Within r2SCAN, FeCu2 (space group I4/mmm) is found to have a states at the Fermi level per eV per atom of its element (Fe 3d) of 0.75 and a states at the Fermi level per eV per atom of its element (Cu 3d) of 0.13.
the lanthanum palladium indium arsenide La2Pd4InAs3 (space group #115) was studied in r2SCAN, where its states at the Fermi level per eV per atom of its element (La 5d) equals 0.39, its states at the Fermi level per eV per atom of its element (La 4f) equals 0.082, its states at the Fermi level per eV per atom of its element (Pd 4d) equals 0.26, its states at the Fermi level per eV per atom of its element (In 5s) equals 0.077, its states at the Fermi level per eV per atom of its element (In 5p) equals 0.28 and its states at the Fermi level per eV per atom of its element (As 4s) equals 0.023.
Within r2SCAN, Y4In5Ga2 intermetallic (space group #10) is found to have a states at the Fermi level per eV per atom of its element (Y 4d) of 0.79, a states at the Fermi level per eV per atom of its element (In 5s) of 0.043, a states at the Fermi level per eV per atom of its element (In 5p) of 0.30, a states at the Fermi level per eV per atom of its element (Ga 4s) of 0.023 and a states at the Fermi level per eV per atom of its element (Ga 4p) of 0.25.
Within r2SCAN, Ca6Tl5Sn (space group Cmmm) is found to have a states at the Fermi level per eV per atom of its element (Ca 3d) of 0.29, a states at the Fermi level per eV per atom of its element (Tl 6s) of 0.054, a states at the Fermi level per eV per atom of its element (Tl 6p) of 0.52, a states at the Fermi level per eV per atom of its element (Sn 5s) of 0.040 and a states at the Fermi level per eV per atom of its element (Sn 5p) of 0.56.
Within r2SCAN+rVV10, Ba2Ag4Sb3As (space group #115) is found to have a states at the Fermi level per eV per atom of its element (Ba 5d) of 0.23, a states at the Fermi level per eV per atom of its element (Ag 4d) of 0.11, a states at the Fermi level per eV per atom of its element (Sb 5s) of 0.021, a states at the Fermi level per eV per atom of its element (Sb 5p) of 0.63, a states at the Fermi level per eV per atom of its element (As 4s) of 0.039 and a states at the Fermi level per eV per atom of its element (As 4p) of 0.56.
Ti2NbIn intermetallic (space group #123) was studied in r2SCAN, where its states at the Fermi level per eV per atom of its element (Ti 3d) equals 1.04, its states at the Fermi level per eV per atom of its element (Nb 4d) equals 0.70, its states at the Fermi level per eV per atom of its element (In 5s) equals 0.015 and its states at the Fermi level per eV per atom of its element (In 5p) equals 0.39.
Within r2SCAN+rVV10, the thallium silver chromium sulfide Tl2AgCrS4 (space group #15) is found to have a states at the Fermi level per eV per atom of its element (Tl 6s) of 0.024, a states at the Fermi level per eV per atom of its element (Tl 6p) of 0.058, a states at the Fermi level per eV per atom of its element (Ag 4d) of 0.069, a states at the Fermi level per eV per atom of its element (Cr 3d) of 0.86 and a states at the Fermi level per eV per atom of its element (S 3p) of 0.21.
the copper niobium oxide Cu6NbO8 (space group #22) was studied in r2SCAN+U, where its states at the Fermi level per eV per atom of its element (Cu 3d) equals 0.074, its states at the Fermi level per eV per atom of its element (Nb 4d) equals 0.037 and its states at the Fermi level per eV per atom of its element (O 2p) equals 0.021.